Computed values

Formula  System  Theory  Remark  Core-level shift (CLS) of F 1s with respect to the mean over the distinct F atoms bound to Cl in the free ClF3 molecule [eV]
bare amorphous InGaZnO4  F atom (in ClF2; bonded to Cl, and to In of the surface) of reacted ClF3 (split into ClF2 (on In and O) and F (on Zn)), coverage 0.86 per nm²  HSE06 ΔSCF on r2SCAN+rVV10 geometries  not checked against measurements; one small patch, and a learned potential made the glass; other products may be lower; less sure, as electrons probably drifted into a level that the hole pulls down  -2.20